Computed values

LAK on r2SCAN geometries gives a Zn atom (bonded to 5 O; 3.56 Å from the defect) at interstitial H (charge -1; as H on metal; nearest metals Zn at 1.7 Å, Zn at 1.7 Å, Zn at 2.2 Å, Zn at 2.8 Å and Zn at 3.4 Å) in amorphous Ga-Zn-O with Ga:Zn = 1:5 (remark: such values missed their lab check; a learned potential made the glass; usually not the lowest form at this charge) a quadrupole coupling C_Q of ⁶⁷Zn of -26.6 MHz. PBEsol ΔSCF on r2SCAN+rVV10 geometries predicts that a Si atom (bonded to 3 Cl and Si, and to Ge of the surface) of intact adsorbed Si2Cl6 on Si0.5Ge0.5(100)-p(2×2) (clean, asymmetric-dimer model) (coverage 0.82 per nm²) (remark: not checked against measurements; one random arrangement of the alloy; at best metastable, as a reacted form is lower) has a core-level Si 2p3/2 binding-energy shift (relative to Si bonded to 3 Cl and Si in gaseous Si2Cl6) of -2.51 eV. RPBE//rev-vdW-DF2 gives N2 on Si/Ti-terminated Ti5Si3(0001) (remark: the same calculation in rev-vdW-DF2 missed its lab check on binding energies; the program warned about an electronic state) a harmonic free energy of adsorption at 10 Pa (200 °C) of -0.30 eV, a harmonic free energy of adsorption at 10 Pa (300 °C) of -0.05 eV and a harmonic free energy of adsorption at 10 Pa (400 °C) of 0.20 eV. rev-vdW-DF2//r2SCAN+rVV10 predicts that the reaction H(g) → H(surface) on initially bare 4H-SiC(11-20), after adsorbing 29.8 H per nm² (1.07 nm² cell) (remark: r2SCAN+rVV10 missed its lab check on metals; a rebuilt layer, which a real surface needn't reach) has a mean reaction energy (from zero up to this coverage) of -3.02 eV. r2SCAN+rVV10 predicts that wurtzite ZnS with 41.7% Cd on the cation sublattice (stress-free, one quasi-random Zn28Cd20S48 cell, lowest unconstrained path found for polarization reversal in 48 formula units) (remark: not checked against measurements) has a switching barrier of 78.5 meV per formula unit. BEEF-vdW on rev-vdW-DF2 geometries gives an ordered monolayer of the alcohol C8H18O (R-OH → RO* + ½ H2, R = octyl) on (110) face of bare molybdenum (4.09 molecules per nm², 2 per cell) (remark: not checked against measurements) a reaction energy per molecule (from the uncoated surface and the gas, negative if favourable) of -1.90 eV and a work function of the uncoated surface of 4.80 eV. r2SCAN on HSE06 geometries predicts that Ru on C's site in C in Fd-3m (charge +1, spin 1/2, about D2d symmetry, nucleus: C with 4 C at 1.54 to 1.56 Å, 2.96 Å from the atom with the most spin, mean of 8 alike) (remark: not a gapped ground state in this method; in a test radical the isotropic part was over 25% off the all-electron value) has an isotropic ¹³C hyperfine coupling a of -1.03 MHz and an axial ¹³C hyperfine coupling b (A∥ = a + 2b) of 0.32 MHz. r2SCAN gives migration of the P interstitial in Si2 V1 in P6_222 (on the way P takes a site of Si and pushes that atom out, at the highest saddle for diffusion in three dimensions, P next to 5 Si and 5 V, host Si displaced off the lattice sites) a Bader charge of P of -1.26 e and a Bader volume of P of 15.6 Å³. r2SCAN ΔSCF on r2SCAN+rVV10 geometries predicts that a surface Ir atom (bonded to 9 Ir, and to Mo of the adsorbate; 1.3 Å below the adsorbate-free surface's top heavy atom) beside reacted MoCl5 (split into Cl4Mo (on Ir and O) and Cl (on Ir)) on p(2×2)-O/Ir(111) (0.25 ML, fcc hollow) (coverage 0.98 per nm²) (remark: its lab check passed, but had no case like this; other products may be lower) has a core-level Ir 4f7/2 binding energy (from the Fermi level, calibrated to one measured line) of 60.64 eV, a core-level Ir 4f7/2 binding-energy shift (relative to the substrate's own line) of -0.17 eV, an initial-state part of the Ir 4f7/2 shift (relative to the substrate's own line) of -0.28 eV and a final-state (screening) part of the Ir 4f7/2 shift (relative to the substrate's own line) of 0.11 eV. r2SCAN on HSE06 geometries gives Al on Zr's site next to F on O's site in monoclinic ZrO2 in P21/c (charge +1, spin 1/2, on the O site with 3 Zr at a mean 2.09 Å, about C1 symmetry, nucleus: O with 1 Al at 1.98 Å and 3 Zr at 2.15 to 2.34 Å, 2.68 Å from the atom with the most spin) (remark: a lower, rearranged state exists) a quadrupole coupling eQVzz/h of ¹⁷O of 1.09 MHz and a net spin on the atom (in its Voronoi cell) of 0.028 electrons. B3LYP-D4/C-PCM predicts that the third intermediate in the aqueous cleavage of the Si-N bond of Si(NH2)(OH)2-NH2 (a cluster model of silicon nitride) by OH⁻ with N(CH3)4⁺ (3 further explicit waters, etchant at 1 mol/L, its parts already together, associative path; at this point: adduct) has a Si-N distance (bond to the leaving group) of 2.061 Å. PBEsol on HSE06 geometries predicts that a C-on-O substitution paired with a Ta-on-Hf substitution in m-HfO2 (charge 0, spin 1/2, on the O site with 4 Hf at a mean 2.20 Å, about C1 symmetry, nucleus: O with 3 Hf at 2.14 to 2.24 Å and 1 Ta at 2.22 Å, 2.53 Å from the atom with the most spin) (remark: this charge is never the stable one) has an isotropic ¹⁷O hyperfine coupling a of -21.7 MHz, an axial ¹⁷O hyperfine coupling b (A∥ = a + 2b) of -10.5 MHz, a quadrupole coupling eQVzz/h of ¹⁷O of -1.60 MHz and a net spin on the atom (in its Voronoi cell) of 0.068 electrons. PBE0-D3(BJ)//ωB97X-D3(BJ) predicts that the gas-phase dissociation YH(tBu)2 → YH(tBu) + tBu (remark: not checked against measurements) has a bond dissociation energy at 0 K of 2.33 eV. r2SCAN ΔSCF gives an O atom (neighbours In at 2.16 Å (which has 5 O), In at 2.21 Å (6 O), In at 2.27 Å (6 O), In at 2.29 Å (6 O)) in amorphous In-Zn oxide (In:Zn = 5:1) (defect-free, quenched sample 4) (remark: not checked against measurements; a learned potential made the glass) a core-level O 1s binding-energy shift (relative to its element's mean in the defect-free film) of 0.04 eV. HSE06 on r2SCAN+rVV10 geometries predicts that polar orthorhombic (Pca21) ZrO2 with La on 6.25% of the cation sites and Nb on 6.25% of the cation sites ((001) film at -2% biaxial strain, one quasi-random Zr28La2Nb2O64 cell, uniform polarization reversal with the polar and spacer layers swapping roles) (remark: not checked against measurements) has a switching barrier of 26.2 meV per formula unit. r2SCAN-D4//ωB97X-D3(BJ) predicts that NbCl5 + PH3 → Nb(PH2)Cl4 + HCl (gas-phase protonolysis) (remark: the same calculation in ωB97M-V missed its lab check on activation energies) has an activation enthalpy at 298 K (from separated reactants, singlet path) of 74.0 kJ/mol. HSE06-D3(BJ)//r2SCAN+rVV10 with a ωB97M-V cluster correction gives the reaction O-Ti(C5H5)(NMe2)2* + H2O → O-Ti(C5H5)(NMe2)(OH)* + HNMe2 (co-reactant's ligand exchange; following O-H* + TiCp(NMe2)3 → O-Ti(C5H5)(NMe2)2* + HNMe2; the grafted Ti is bonded to one O of the surface) on α-cristobalite SiO2(101) surface with 4.9 single silanol groups/nm² (1.63 nm² cell) (remark: not checked against measurements) an adsorption energy before reaction (negative if bound) of -0.76 eV, a reaction energy (from the separated reactants to the separated products) of -0.55 eV, a reaction energy (from the separated reactants to the adsorbed products, before desorption) of -0.45 eV and a desorption energy of the gaseous product of -0.10 eV. G0W0@ωB97X-D3(BJ)//ωB97X-D3(BJ) predicts that gaseous Lu(OH)2 (name: dihydroxolutetium) (remark: not checked against measurements) has a binding energy of occupied level 7 (counted from the highest, with levels of like energy grouped) of 16.0 eV, a binding energy of occupied level 8 (counted from the highest, with levels of like energy grouped) of 16.6 eV, a binding energy of occupied level 9 (counted from the highest, with levels of like energy grouped) of 29.1 eV and a binding energy of occupied level 10 (counted from the highest, with levels of like energy grouped) of 36.1 eV. ωB97M-V//ωB97X-D3(BJ) gives the gas-phase dissociation YCl2(NMe2) → YCl(NMe2) + Cl (remark: not checked against measurements) a bond dissociation energy at 0 K of 5.48 eV. r2SCAN ΔSCF predicts that an amorphous mixed oxide of indium, gallium and zinc in the atomic proportions 1:1:4 (defect-free) (remark: such values missed their lab check; a learned potential made the glass) has a change in the mean binding-energy difference O 1s less Ga 2p (relative to crystalline β-Ga2O3, mean over 6 quenched samples) of -0.22 eV, a change in the mean binding-energy difference O 1s less Ga 2p (relative to crystalline β-Ga2O3, lowest of 6 quenched samples) of -0.42 eV, a change in the mean binding-energy difference O 1s less Ga 2p (relative to crystalline β-Ga2O3, highest of 6 quenched samples) of -0.14 eV, a scatter (1σ) of the change in the mean binding-energy difference O 1s less Ga 2p (over 6 quenched samples) of 0.11 eV, a change in the mean binding-energy difference O 1s less In 3d (relative to crystalline In2O3, mean over 6 quenched samples) of 0.14 eV and a change in the mean binding-energy difference O 1s less In 3d (relative to crystalline In2O3, lowest of 6 quenched samples) of 0.05 eV. PBE0-D3(BJ) on r2SCAN+rVV10 geometries predicts that one N2 molecule in amorphous CaMgSi2O6 (at one cell's bottleneck, in a ring of 2 Ca, 1 Mg, 4 Si and 7 O atoms, centred 2.17 Å from the nearest atom of the undisturbed glass, closest contact N to O 2.43 Å) (remark: not checked against measurements; a learned potential made the glass; bonds of the glass change) has a barrier to permeation (highest point of the easiest path through the glass, relative to the free gas) of 1.80 eV and a barrier to diffusion (highest point of the easiest path through the glass, relative to the lowest site) of 2.13 eV. r2SCAN predicts that a Zn atom (bonded to 5 O at 1.97 to 2.16 Å) in amorphous mixed oxide of indium, gallium and zinc in the atomic proportions 4:1:1 (defect-free, quenched sample 5) (remark: such values missed their lab check; a learned potential made the glass; the sign means little, as η is near 1) has a quadrupole coupling C_Q of ⁶⁷Zn of -18.5 MHz and a field-gradient asymmetry η of 0.94. PBEsol ΔSCF on r2SCAN+rVV10 geometries predicts that a C atom (bonded to 3 H and N; one of 8 alike) of intact adsorbed Hf(NMe2)4 on clean Si-Co-Si trilayer-terminated CoSi2(111) (coverage 0.91 per nm²) (remark: not checked against measurements) has a core-level C 1s binding-energy shift (relative to C bonded to 3 H and N in gaseous Hf(NMe2)4, a mean over 8 such atoms, after adding the adsorbate-free surface's work function) of -0.29 eV. r2SCAN molecular dynamics predicts that a knocked-on antimony atom in Sb2 Te3 (tetradymite structure, bonded to 6 Te, 140-atom cell at 0 K, at r2SCAN+rVV10's lattice, kicked about 3° off [11-20], 43° from pointing at a bonded neighbour, on a line that passes 0.2 Å from the Sb atom 4.3 Å ahead, one trajectory after a recoil of 7.57 eV) has a kinetic energy of the struck atom (at 8.04 fs) of 7.39 eV, a kinetic energy of the struck atom (at 11.33 fs) of 7.21 eV, a kinetic energy of the struck atom (at 18.04 fs) of 6.63 eV, a kinetic energy of the struck atom (at 25.1 fs) of 5.72 eV, a kinetic energy of the struck atom (at 36.98 fs) of 3.85 eV and a kinetic energy of the struck atom (at 52.15 fs) of 1.90 eV.